Computed values

Calculations on the reaction SnH4(g) → SnH3* + H* (dissociative adsorption) at the two atoms of the upper terrace's last dimer (bare Si and bare Si) on rebonded SB steps on clean Si(001)-(2×1) (4.73 nm² cell) with r²SCAN+rVV10 (remark: a structure isn't fully relaxed; the steps were kept buckled, though a level form with spins is lower in some methods; the surface has already gained unpaired spins) yield a change in zero-point energy on adsorption, before reaction of 0.03 eV.